We ran r²SCAN+rVV10 on a top In atom (originally bonded to 5 O) carrying 3 Cl and 1 THF (the surface has 3 H on its O atoms) on bare (111) facet of bixbyite-structured In₂O₃ (simulation cell with a 1.78 nm² cross-section parallel to the surface) (remark: a state may be metastable) and found that its Bader charge q of the indium atom is 1.79 e, its Σq_Bader over the ligands is -1.85 e, its outward displacement of the In atom is 2.96 Å, its shortest bond length between the In atom and the surface is 2.06 Å and its remaining back-bond count of the In atom to the surface is 1.
We ran r²SCAN+rVV10 on a top In atom (originally bonded to 6 F) carrying 3 Cl (the surface has 3 F fewer) on InF₃(01-12) slab (simulation cell with a 1.17 nm² cross-section parallel to the surface) (remark: a state may be metastable) and found that its Bader charge q of the indium atom is 1.99 e, its Σq_Bader over the ligands is -1.71 e, its outward displacement of the In atom is 0.52 Å, its shortest bond length between the In atom and the surface is 2.09 Å and its remaining back-bond count of the In atom to the surface is 3.
When In on Mo's site in 2H-MoS2 (P63/mmc) is calculated with r²SCAN+rVV10, the Bader charge of the In atom in charge state 0 is 1.35 e and the Bader charge of the In atom in charge state -2 is 1.37 e.